Simulation summary

V2TiZr2N5 (space group R3m), +0.75% uniaxial strain along [0001]
functional: SG4
volume per atom: 10.0 A^3/atom

trigonal titanium niobium chromium nitride (Ti2Nb3CrN6) (space group P3m1)
functional: r2SCAN meta-GGA
E_f: -1.33 eV atom⁻¹